Simulation summary

1. rock-salt ZrB (Fm-3m), (211) surface: r2SCAN meta-GGA WF 3.66 eV [expt.: ZrB (Fm-3m): work function 4.5 eV]